Computed values

crystal & symmetry & case & functional & remark & result \\
\hline
ZrNb$_{3}$O$_{6}$ & R$\bar{3}$ & paired Nb-on-Zr and Zr-on-Nb antisites, charge: 0 & r2SCAN & - & energy to exchange two nearby atoms 1.96 eV \\
Ca2Fe7O11 & C2/m & (11-1) surface, ending in FeO over Fe3O3, from the bulk band edges & r2SCAN & - & electron affinity 4.04 eV \\
La$_{x}$Y$_{1-x}$ScO$_{3}$ (x = 0.25) & Pnma & substitutionally disordered alloy & HSE06 & - & gaps to the conduction edge at other points (near k = (0.05, 0.04, 0.25)) 6.22 eV; gaps to the conduction edge at other points (zone-boundary point k = (0.5, 0, 0.5)) 6.41 eV \\
Ag$_{2}$GaAlS$_{4}$ & I$\bar{4}$ & Mg replacing Al, at the allowed chemical potentials that minimize its formation energy & r2SCAN with HSE06 band edges & further charges may be stable & formation energy with Fermi level in mid gap 0.17 eV \\